DFT results

Task: estimate the DFT-PBEsol result for BaMoAsO₆ (P312) (remark: doubtful).
Answer: B0 96 GPa